amorphous In-Ga oxide (In:Ga = 2:1), In atom (with a share of the trapped electrons; neighbours O at 2.07, 2.16, 2.33 and 2.63 Å; nearest metal In at 2.94 Å; 2.13 Å from the defect) at interstitial H (charge -1; as a hydroxyl; nearest metals In at 2.1 Å, In at 2.4 Å, In at 2.4 Å, In at 2.7 Å and In at 2.8 Å) / LAK ΔSCF on r2SCAN geometries (remark: not checked against measurements; a learned potential made the glass; the structure isn't a minimum in HSE06; it may ionize in a larger cell; metals trap two of the electrons, and in HSE06 such forms are almost never as stable as charge +1; without the cell's charged background, about 0.2 eV higher per unit of positive charge) / In 3d binding energy relative to the average for indium in the defect-free film: -0.59 eV
non-crystalline In–Ga–Zn oxide with [In]:[Ga]:[Zn] = 3:2:1, In atom (with a share of the trapped electrons; neighbours O at 2.10, 2.16 and 2.22 Å; nearest metal In at 2.90 Å; 1.87 Å from the defect) at an O vacancy (charge 0; the missing O was bonded to 3 In; nearest metals In at 1.9 Å, In at 1.9 Å, In at 2.5 Å, In at 3.0 Å and Ga at 3.4 Å) / LAK ΔSCF on r2SCAN geometries (remark: not checked against measurements; a learned potential made the glass) / In 3d binding energy relative to the average for indium in the defect-free film: -0.11 eV
a-InZnO (In:Zn = 1:1), In atom (neighbours O at 2.08, 2.17, 2.22, 2.34 and 2.36 Å; H at 1.83 Å; nearest metal Zn at 2.91 Å; 1.83 Å from the defect) at interstitial H (charge -1; as H on metal; nearest metals In at 1.8 Å, In at 1.9 Å, Zn at 2.9 Å, Zn at 3.0 Å and Zn at 3.2 Å) / LAK ΔSCF on r2SCAN geometries (remark: not checked against measurements; a learned potential made the glass; usually not the lowest form at this charge; without the cell's charged background, about 0.2 eV higher per unit of positive charge) / In 3d binding energy relative to the average for indium in the defect-free film: -0.24 eV